Calculated properties

| Formula | Symmetry | Functional | Result |
|---|---|---|---|
| Bi2AuNd | No. 129 | r²SCAN+rVV10 | cell volume per atom 26.8 A^3/atom |
| AlIr3NiSi3 | No. 146 | DFT (r2SCAN) | net magnetic moment μ 0.00 μ_B/atom |